{"formula": "SrTiVO5", "sg": "C2/c", "case": "neutral Ti-on-vanadium antisite, 32-atom cell", "xc": "DFT-HSE06", "average DOS within approximately ±0.4 eV of the Fermi level [states/eV per atom]": 0.000, "net spin magnetic moment per cell [μ_B]": 3}